DFT results

Task: estimate the HSE06 result for Sn substituting for Nb in CsNbCl6 (R-3m) (1 in 4) (remark: doubtful: it includes the strain energy of another functional's geometry).
Answer: substitution energy 4.72 eV

Task: estimate the PET-OMat-S (machine-learned potential) result for substitutional C on the S site (CS) in rhombohedral Zr2PS2 (R-3m) (1 in 14) (remark: doubtful: it includes the strain energy of another functional's geometry).
Answer: substitution energy 3.77 eV

Q: What does r²SCAN give for substitutional Mn on the vanadium site (Mn_V) in hexagonal Ti3VC2 (P6_3/mmc) (1 in 8) (remark: doubtful)?
A: The substitution energy is -2.07 eV.

Q: What does r²SCAN+rVV10 give for substitutional Ir on the Pt site (IrPt) in monoclinic PtNiCu2Al6 (Cm) (1 in 4) (remark: doubtful: it includes the strain energy of another functional's geometry)?
A: The substitution energy is 0.01 eV.

Task: estimate the PBEsol result for substitutional Er on the Hf site (ErHf) (site 2 of 2) in orthorhombic TiHf2NbO8 (Pmm2) (1 in 4).
Answer: substitution energy 0.04 eV

Task: estimate the AM05 result for substitutional Y on the La site (YLa) (15-fold site) in orthorhombic La3AlO (Cmcm) (1 in 18) (remark: doubtful: it includes the strain energy of another functional's geometry).
Answer: substitution energy -0.25 eV

Task: estimate the PET-OMat-S (machine-learned potential) result for substitutional Ag on the Cu site (AgCu) (4-fold site) in orthorhombic Ca2MgCu3As4 (C222) (1 in 9).
Answer: substitution energy -0.07 eV

Q: What does rVV10 give for substitutional C on the S site (CS) (6-fold site) in trigonal Bi3TeS2 (P-3m1) (1 in 12) (remark: doubtful)?
A: The substitution energy is 4.88 eV.

Task: estimate the PET-MAD-S 1.6 (machine-learned potential) result for substitutional Bi on the Sn site (BiSn) in hexagonal Ba5Al5Sn (P-6m2) (1 in 4).
Answer: substitution energy -0.89 eV

Q: What does r²SCAN give for substitutional Ag on the Pd site (AgPd) (site 2 of 3) in orthorhombic SrPd12 (Immm) (1 in 24)?
A: The substitution energy is -0.30 eV.

Q: What does HSE06 give for Hf substituting for W in VWCr2 (P4/mmm) (1 in 8)?
A: The substitution energy is 1.46 eV.

Q: What does BEEF-vdW give for substitutional Ni on the Cu site (NiCu) in tetragonal Co2AgCu (I4/mmm) (1 in 9) (remark: doubtful: it includes the strain energy of another functional's geometry)?
A: The substitution energy is -0.10 eV.